First-principles data

[r2SCAN] ThMn3Al2 (Cmmm): net magnetization = 0.57 μ_B/atom